Simulation summary

compound & space group & case & functional & result \\
\hline
GaCr$_{5}$(11$\bar{2}$0) & P$\bar{3}$m1 & slab: large & r2SCAN & adsorption energy of H by r2SCAN -0.87 eV; adsorption energy of OH by r2SCAN -1.763 eV; adsorption energy of H less that of OH by r2SCAN 0.89 eV \\
NiCu$_{2}$O$_{3}$(100) & Pmmn & slab: large & r2SCAN & adsorption energy of H by r2SCAN -0.861 eV \\
Mo$_{6}$InSe$_{4}$S$_{4}$(001) & P1 & - & r2SCAN & adsorption energy of H by r2SCAN 0.08 eV; adsorption energy of Cl by r2SCAN -0.87 eV; adsorption energy of H less that of Cl by r2SCAN 0.95 eV \\
Zn$_{2}$Tb$_{3}$(001) & I4/mmm & - & r2SCAN & adsorption energy of H by r2SCAN -0.80 eV; adsorption energy of Cl by r2SCAN -3.23 eV; adsorption energy of H less that of Cl by r2SCAN 2.44 eV \\
Ti3AlC & Pm-3m & (100) surface & r2SCAN & adsorption energy of H by r2SCAN -0.956 eV \\
NbAs & I4$_{1}$md & - & r2SCAN & adsorption energy of H by r2SCAN -1.08 eV; adsorption energy of N by r2SCAN -1.51 eV; adsorption energy of H less that of N by r2SCAN 0.431 eV \\
Pd$_{3}$S$_{4}$(331) & Fd$\bar{3}$m & - & r2SCAN & adsorption energy of H by r2SCAN -0.27 eV; adsorption energy of CO by r2SCAN -1.143 eV; adsorption energy of H less that of CO by r2SCAN 0.87 eV \\
Nb$_{5}$S$_{4}$(110) & I4/m & slab: large & r2SCAN & adsorption energy of H by r2SCAN -0.14 eV \\
Tm3Pt4 & R-3 & (14-50) surface & r2SCAN & adsorption energy of H by r2SCAN -0.51 eV \\
Ru$_{2}$BiO$_{7}$(110) & I2$_{1}$2$_{1}$2$_{1}$ & - & r2SCAN & adsorption energy of H by r2SCAN -2.16 eV; adsorption energy of CH3 by r2SCAN -0.41 eV; adsorption energy of H less that of CH3 by r2SCAN -1.75 eV \\
B2 RhSc(110) & - & - & r2SCAN & adsorption energy of H by r2SCAN -0.95 eV; adsorption energy of S by r2SCAN -2.618 eV; adsorption energy of H less that of S by r2SCAN 1.67 eV \\
Sn$_{7}$Co$_{3}$ & Im$\bar{3}$m & - & r2SCAN & adsorption energy of H by r2SCAN -0.338 eV; adsorption energy of CO by r2SCAN -2.06 eV; adsorption energy of H less that of CO by r2SCAN 1.73 eV \\
InPtDy(101) & Pnma & slab: large & r2SCAN & adsorption energy of H by r2SCAN -0.657 eV; adsorption energy of CO by r2SCAN -1.16 eV; adsorption energy of H less that of CO by r2SCAN 0.50 eV \\
PdNbSi(210) & Pnma & - & r2SCAN & adsorption energy of H by r2SCAN -0.63 eV; adsorption energy of CO by r2SCAN -1.641 eV; adsorption energy of H less that of CO by r2SCAN 1.01 eV \\
Al$_{4}$V$_{5}$(110) & I4/mmm & - & r2SCAN & adsorption energy of H by r2SCAN -0.93 eV; adsorption energy of Cl by r2SCAN -2.08 eV; adsorption energy of H less that of Cl by r2SCAN 1.15 eV \\
NiAsS & P213 & (100) surface & r2SCAN & adsorption energy of H by r2SCAN 0.021 eV; adsorption energy of CO by r2SCAN -0.72 eV; adsorption energy of H less that of CO by r2SCAN 0.74 eV \\
ZnNiZr$_{4}$ & I422 & - & r2SCAN & adsorption energy of H by r2SCAN -0.96 eV; adsorption energy of O by r2SCAN -3.26 eV; adsorption energy of H less that of O by r2SCAN 2.29 eV \\
Pd$_{20}$Mg$_{3}$P$_{6}$(111) & Fm$\bar{3}$m & - & r2SCAN & adsorption energy of H by r2SCAN -0.47 eV; adsorption energy of S by r2SCAN -1.691 eV; adsorption energy of H less that of S by r2SCAN 1.22 eV \\
Zr3N & R-3c & (0001) surface, slab: large & r2SCAN & adsorption energy of H by r2SCAN -1.273 eV \\
ZrGe$_{3}$(010) & Cmcm & - & r2SCAN & adsorption energy of H by r2SCAN -0.41 eV \\
Ga$_{3}$Zr$_{10}$Sb$_{3}$(10$\bar{1}$0) & P$\bar{6}$2m & - & r2SCAN & adsorption energy of H by r2SCAN -1.045 eV \\
CeCo2GeC & Cmcm & (112) surface & r2SCAN & adsorption energy of H by r2SCAN -1.043 eV; adsorption energy of CO by r2SCAN -2.68 eV; adsorption energy of H less that of CO by r2SCAN 1.63 eV \\
NiHf$_{3}$C(130) & Cmcm & slab: large & r2SCAN & adsorption energy of H by r2SCAN -1.229 eV \\
IrSr$_{4}$O$_{6}$(11$\bar{2}$0) & R$\bar{3}$c & - & r2SCAN & adsorption energy of H by r2SCAN -0.82 eV; adsorption energy of CH3 by r2SCAN 0.49 eV; adsorption energy of H less that of CH3 by r2SCAN -1.32 eV \\
Mo$_{3}$InTe$_{3}$(10$\bar{1}$0) & P6$_{3}$/m & - & r2SCAN & adsorption energy of H by r2SCAN 0.48 eV; adsorption energy of N by r2SCAN 1.03 eV; adsorption energy of H less that of N by r2SCAN -0.558 eV \\
Hf4N3 & R3m & (10-11) surface & r2SCAN & adsorption energy of H by r2SCAN -1.51 eV \\
Pb$_{3}$Gd(111) & Pm$\bar{3}$m & - & r2SCAN & adsorption energy of H by r2SCAN 0.36 eV; adsorption energy of S by r2SCAN -1.04 eV; adsorption energy of H less that of S by r2SCAN 1.40 eV \\
Ga$_{2}$Ti(116) & I4$_{1}$/amd & - & r2SCAN & adsorption energy of H by r2SCAN -0.51 eV; adsorption energy of S by r2SCAN -2.18 eV; adsorption energy of H less that of S by r2SCAN 1.67 eV \\
Co$_{24}$Mn$_{5}$(110) & I$\bar{4}$3m & - & r2SCAN & adsorption energy of H by r2SCAN -0.72 eV; adsorption energy of S by r2SCAN -2.32 eV; adsorption energy of H less that of S by r2SCAN 1.60 eV \\
Ti$_{3}$Sc$_{2}$Si$_{4}$(100) & P2$_{1}$/c & - & r2SCAN & adsorption energy of H by r2SCAN -0.72 eV \\
Sb$_{3}$Te$_{2}$ & R$\bar{3}$m & - & r2SCAN & adsorption energy of H by r2SCAN -0.023 eV; adsorption energy of CO by r2SCAN -0.06 eV; adsorption energy of H less that of CO by r2SCAN 0.04 eV \\
Ni3Ge4 & C2/m & (310) surface, slab: large & r2SCAN & adsorption energy of H by r2SCAN -0.13 eV; adsorption energy of O by r2SCAN 0.19 eV; adsorption energy of H less that of O by r2SCAN -0.32 eV \\